First-principles data

Eu2InNbO6 in #14 by DFT-r2SCAN → magnetic moment 1.4 μB/atom
LaSc2Al in P4/mmm by DFT-r2SCAN → magnetic moment 0.0 μB/atom
KAm2F8 in C2/m by DFT-r2SCAN → magnetic moment 1.0 μB/atom
Ac2FeInO6 in #12 by r2SCAN+U → magnetic moment 0.0 μB/atom